Calculated properties

Within r2SCAN, Cr<sub>2</sub>Na<sub>2</sub>S<sub>6</sub>Sn in C2/m, monoclinic is found to have a m<sub>e</sub>* of 1.90 m₀.
Within r²SCAN+U, F<sub>6</sub>MgMn<sub>2</sub> in R-3, rhombohedral is found to have a m<sub>e</sub>* of 0.59 m₀.
Within r2SCAN, PbUSiO<sub>6</sub>·H<sub>2</sub>O in P2<sub>1</sub>/c, monoclinic is found to have a m<sub>e</sub>* of 32.00 m₀.
Within r²SCAN+U, brownmillerite-type Ca<sub>2</sub>FeGaO<sub>5</sub> is found to have a m<sub>e</sub>* of 23.00 m₀.
Within r²SCAN+U, MgO<sub>6</sub>Ti<sub>3</sub> in R-3, rhombohedral is found to have a m<sub>e</sub>* of 4.70 m₀.
Within r2SCAN, F<sub>6</sub>Rb<sub>2</sub>Si in Fm-3m, cubic is found to have a m<sub>e</sub>* of 0.54 m₀.
Within r²SCAN+rVV10, C<sub>12</sub>H<sub>14</sub>Br<sub>2</sub>N<sub>2</sub>Zn in C2/c, monoclinic is found to have a m<sub>e</sub>* of 3.50 m₀.
OPb in Pnma, orthorhombic was studied in r²SCAN+rVV10, where its m<sub>e</sub>* equals 0.32 m₀.
Within r2SCAN, Ac2O2(CO3) in Cmcm is found to have a m<sub>e</sub>* of 0.53 m₀.
Within r²SCAN+rVV10, CeIO in P4/nmm, tetragonal is found to have a m<sub>e</sub>* of 2.50 m₀.
AlCu<sub>2</sub>LaS<sub>4</sub> in I222, orthorhombic was studied in r2SCAN, where its m<sub>e</sub>* equals 0.96 m₀.
CrO<sub>3</sub> in Ama2, orthorhombic was studied in r²SCAN+rVV10, where its m<sub>e</sub>* equals 7.80 m₀.